| Crystal | Symmetry | Case | Method | Remark | Result | lab value |
|---|---|---|---|---|---|---|
| chalcopyrite ZnSnAs2 | - | - | HSE06 | - | calculated minimum direct band gap 0.76 eV | band gap 0.7 eV |
| Fe3MoO6 | No. 148 | start: HSE06 | spin-polarised G₀W₀@HSE06 (with r2SCAN+U's spin-orbit coupling added) | - | SOC-corrected G₀W₀ bandgap (HSE06 starting point) 1.08 eV; conduction band edge spin splitting (HSE06+G0W0 with SOC) 1.84 eV; energy of the lowest unoccupied d state above the CBM (G0W0 on HSE06, with SOC) 0.00 eV | - |
| Pd2HfO6 | No. 164 | - | r2SCAN | - | formation energy per atom -1.44 eV atom⁻¹ | - |
| TiFeBe4 | No. 186 | - | r2SCAN | - | formation energy per atom -0.29 eV atom⁻¹ | - |
| Sc2Zr | No. 194 | - | r2SCAN | - | cell volume per atom 24.4 Å³ per atom | - |
| infinite-layer SrCuO2 | - | - | r2SCAN linear response, Monte Carlo | - | Néel temperature from linear-response theory 169 K | SrCuO2 (Cmcm): Néel temperature 5 K (zigzag double-chain compound) |
| CaB2H8 | No. 5 | - | r2SCAN | - | cell volume per atom 8.2 Å³ per atom | - |
| Ir2FeAl | No. 123 | - | r2SCAN | with spin-orbit coupling | decomposition energy (negative if stable) 31 meV/atom | - |
| LiNbMoB6 | No. 160 | - | r2SCAN | - | crystallographic density Dx 5.56 g/cm3; decomposition energy (negative if stable) 9 meV/atom; E_coh per atom 6.24 eV atom⁻¹; density of states at the Fermi level 0.07 per eV per atom | - |
| Ru2Ge | Pnma | - | r2SCAN | - | crystallographic density Dx 11.06 g/cm3; decomposition energy (negative if stable) 98 meV/atom; E_coh per atom 5.57 eV atom⁻¹; density of states at the Fermi level 0.79 per eV per atom | - |
| Y3MgSn2 | No. 164 | - | r2SCAN | - | formation energy per atom -0.58 eV atom⁻¹ | - |
| Cu2ZrO3 | No. 52 | - | r2SCAN | - | formation energy per atom -1.99 eV atom⁻¹ | - |